Crystal  Symmetry  Theory  Remark  E_form [eV/atom]
Rb₂KPdCl₄F₂  C2/m  PET-MAD-S 1.6 (machine-learned potential)  -  -1.89
Ag₂Au₂Al  C2/m  optPBE-vdW  doubtful: it relaxed to a cell whose proportions differ from the given one's by over 8%  -0.16
ZrGe2O6  P-31m  WC  -  -2.28
NiAu2Cu  Pmmm  DFT (LDA)  doubtful: it includes the strain energy of another functional's geometry  0.04
SnZrSe₃Te  P3m1  rVV10  -  -0.69
HfSi₄C₅  P3m1  optB88-vdW  -  -0.19
tulameenite (FePt₂Cu)  -  DFT-PBEsol  -  -0.20
IrPtSn4  P4/mmm  DFT (LDA)  -  -0.42
ScGaF₆  Fm-3m  hybrid DFT (HSE06)  -  -3.51
ScZrSnC  P-3m1  hybrid DFT (HSE06)  -  -0.88
AgAl₇  P-1  hybrid DFT (HSE06)  doubtful: it includes the strain energy of another functional's geometry  0.02
RbP₃  I4/mcm  PET-OMAD-S (machine-learned potential)  -  0.17
CaY₂SnN  P4/mmm  DFT (LDA)  -  -1.29
TaMoN  P4/nmm  PET-OMAD-S (machine-learned potential)  -  -0.92
K₂LiScI₃Br₃  Cm  DFT (r2SCAN)  -  -1.85
Sc₆CoNi₃Zn₂  I4mm  DFT-PBEsol  -  -0.44
ordered Ta₃Al₀.₅Ga₀.₅  Pm-3  BEEF-vdW  -  -0.09
SrSc₂ZrO₆  P-3m1  DFT (r2SCAN)  -  -3.53
BeZn₃STe₃  R3m  DFT (r2SCAN)  -  -0.60
RhPtZnCd  Pmmm  r2SCAN+D3(BJ)-ATM  -  -0.34
RePd₂PtO₆  Cmmm  OFR2  -  -0.66
CuAu₂AsS₄  I-42m  rVV10  doubtful: it includes the strain energy of another functional's geometry  -0.04
GaAl₅PAs₅  P3m1  DFT (r2SCAN)  -  -0.61
In₄N₃As  Pmm2  DFT (r2SCAN)  -  -0.03